Computed values

formula; system; functional; remark; result
In-Ga-Zn oxide (amorphous, 2:1:3 metal atomic ratio); "O atom (bonded to 4 Zn; 2.51 Å from the defect) at an O vacancy holding one H (charge -1; as H on metal; the missing O was bonded to 2 In and 2 Zn; nearest metals In at 1.4 Å, In at 2.3 Å, Zn at 2.4 Å, Zn at 3.1 Å and Zn at 3.1 Å)"; r²SCAN; "such values missed their lab check; a learned potential made the glass; it may ionize in a larger cell; metals trap two of the electrons, and in HSE06 such forms are almost never as stable as charge +1; the sign means little, as η is near 1"; "electric quadrupole coupling constant C_Q of the O-17 nucleus -1.28 MHz; electric field gradient asymmetry parameter 0.97"
amorphous indium gallium oxide with an atomic In:Ga ratio of 1:1; "O atom (bonded to 2 In and 2 Ga; 3.42 Å from the defect) at an O vacancy (charge +2; the missing O was bonded to 3 In and 1 Ga; nearest metals In at 2.0 Å, In at 2.1 Å, Ga at 2.3 Å, In at 2.5 Å and Ga at 3.3 Å)"; HSE06 on r2SCAN geometries; "such values missed their lab check; a learned potential made the glass"; electric quadrupole coupling constant C_Q of the O-17 nucleus -2.69 MHz
amorphous indium zinc oxide with an atomic In:Zn ratio of 5:1; "O atom (bonded to 3 In and 1 Zn; 2.94 Å from the defect) at an O vacancy with one H 2.3 Å away (charge -1; as H on metal; the missing O was bonded to 1 In and 2 Zn; the metals nearest to the vacant site are Zn at 1.5 Å, Zn at 1.6 Å, In at 1.8 Å, In at 3.0 Å and In at 3.7 Å)"; HSE06 on r2SCAN geometries; "such values missed their lab check; a learned potential made the glass; it may ionize in a larger cell; metals trap two of the electrons, and in HSE06 such forms are almost never as stable as charge +1"; electric quadrupole coupling constant C_Q of the O-17 nucleus 2.07 MHz
amorphous indium gallium oxide with an atomic In:Ga ratio of 1:2; "O atom (bonded to 2 In and 1 Ga; 1.64 Å from the defect) at an O vacancy holding two H (charge +2; as one H on metal and a hydroxyl; the missing O was bonded to 1 In and 2 Ga; nearest metals Ga at 1.9 Å, In at 2.2 Å, Ga at 2.5 Å, Ga at 2.8 Å and Ga at 3.6 Å)"; HSE06 on r2SCAN geometries; "such values missed their lab check; a learned potential made the glass"; electric quadrupole coupling constant C_Q of the O-17 nucleus -3.50 MHz